parallel bilayer of Bi2Te3 in AbCaB CaBcA stacking, site letters run upward through the stack, cations lowercase and anions uppercase / rev-vdW-DF2 (remark: not checked against measurements) / VBM energy with the top-side vacuum level set to zero -5.210 eV / energy of the conduction band bottom with the top-side vacuum level set to zero -4.629 eV
second TS of Si-N bond scission by the HF2⁻ ion in aqueous solution (SiF3-NHSiH3 cluster model of silicon nitride), 1 further explicit water, etchant at 1 mol/L, associative path; at this point: Si-O forms and 2 H transfers / B3LYP-D4/C-PCM / interatomic distance r(Si-N) for the bond to the departing group 1.858 angstrom / imag. freq. (abs. value) 69 1/cm / interatomic distance r(Si-O) for the developing bond 3.523 angstrom / ∠(incoming group···central atom–leaving group) 84 deg
homogeneous gas-phase protolytic reaction between Ti(OH)2Cl2 and H2O producing Ti(OH)3Cl and HCl / transition-state theory with Eckart tunneling on ωB97M-V//ωB97X-D3(BJ) (remark: this method missed its lab check on rates) / log10 of the per-collision reaction probability at 100 °C in the high-pressure limit -8.3 / log10 of the per-collision reaction probability at 200 °C in the high-pressure limit -7.5 / log10 of the per-collision reaction probability at 300 °C in the high-pressure limit -6.9 / log10 of the per-collision reaction probability at 400 °C in the high-pressure limit -6.5
Mo (molybdenum) in No. 229, pair of substitutional Al and Ti atoms on the Mo sublattice, 108-site cell, d = 5.23 Å (sites 5.23 Å apart), no host neighbours in common / PBEsol on rescaled r2SCAN geometries (remark: the same calculation in r2SCAN missed its lab check on indium's pairs in Cu and Ag) / binding energy E_b (positive values indicate an attractive interaction) -0.008 eV
the reaction (Cp)* + O* → cyclo[CCHCHCHCH]* + OH* on Pt(111) / rev-vdW-DF2 (remark: not checked against measurements) / reaction energy with each species adsorbed separately 0.80 eV
monoclinic hafnium(IV) oxide, Zr-Zr pair (Zr_Hf–Zr_Hf), charge 0, atom: Zr with 7 O at 2.05 to 2.26 Å, part of the defect / PBEsol ΔSCF on r2SCAN geometries (remark: such values missed their lab check, which had only other elements) / ΔE_B(Zr 3d) relative to Zr_Hf (q = 0) 0.00 eV
layered hexagonal (held flat) AlN with Be on 25% of the cation sites and Hf on 25% of the cation sites, stress-free, one quasi-random Al24Be12Hf12N48 cell / r2SCAN+rVV10 / V per cation 20.96 Å3 / c/a ratio 1.313
CH3 adsorbed on Al-terminated RuAl(100) with 2.5 EtCp groups per nm² adsorbed beforehand, surface cell area 1.61 nm² / rev-vdW-DF2 (remark: this method missed its lab check on clean surfaces; the layer rearranges into a higher form than its reference, and a lower one may exist; the search may have missed a lower arrangement of the layer) / surface binding energy of the adsorbate, E_b (negative if bound) -2.03 eV
amorphous GaZnO_x (Ga/Zn = 1/2), O atom (bonded to 1 Ga and 3 Zn; 3.55 Å from the defect) at interstitial H (charge +1; as a hydroxyl; nearest metals Ga at 2.4 Å, Zn at 2.5 Å, Zn at 2.6 Å, Zn at 2.8 Å and Ga at 2.9 Å) / r²SCAN (remark: not checked against measurements; a learned potential made the glass; includes a lasting rearrangement of the glass; without the cell's charged background, about 0.2 eV higher per unit of positive charge; with the core hole its sign may differ) / initial-state O 1s core-level binding energy shift relative to the O average in the defect-free film 0.18 eV / initial-state chemical shift of the O 1s XPS binding energy from the same atom's defect-free value 0.17 eV
the gas-phase silylation Cu(dmap)2 + SiHCl3 → Cu(SiCl3)(dmap) + Hdmap, Hdmap: 1-dimethylamino-2-propanol, dmap: 1-dimethylamino-2-propoxide / PW6B95-D3(BJ)//ωB97X-D3(BJ) (remark: not checked against measurements) / ΔH_rxn at 298 K 71.0 kJ mol⁻¹
the gas-phase oxidative addition Co(CH2CHCH2)(CO)2 + CH4 → CoH(CH2CHCH2)(CH3)(CO)2 / PW6B95-D3(BJ)//ωB97X-D3(BJ) (remark: the same calculation in ωB97M-V missed its lab check on activation energies) / activation enthalpy ΔH‡ at 298 K for the singlet pathway from isolated reactants 136.8 kJ mol⁻¹
otherwise H-covered AlN(0001), reaction NH3(g) + C2H5* → NH2* + C2H6(g) (exchange with a surface group; the molecule's H atom bonds to the surface group's C atom, and the rest of the molecule stays on the surface) at a surface Al atom, H on three top atoms in four, a neighbouring Al bears H, 1.00 nm² cell / rev-vdW-DF2//r2SCAN+rVV10 (remark: not checked against measurements; a higher saddle may lie on the way; the barrier may be largely the molecule's release from another site) / activation energy with respect to the adsorbed reactant 1.33 eV / transition state energy with respect to the isolated reactants -1.01 eV / reverse activation energy from the adsorbed products 0.93 eV